First-principles data

With HSE06, we obtain for Ba on Hf's site next to Nb on Hf's site in monoclinic HfO2 (P21/c) (charge -2, spin 1/2, about C1 symmetry, nucleus: Ba with 7 O at 2.37 to 2.59 Å, part of the defect, 3.34 Å from the atom with the most spin) (remark: the sign means little, as η is near 1) a ¹³⁷Ba quadrupole coupling constant C_Q of -85.9 MHz and an asymmetry parameter of the electric-field-gradient (EFG) tensor of 0.93.